DFT results

With r²SCAN, we obtain for BaAsH (space group P21/m) a volume of 26.5 Å³/atom.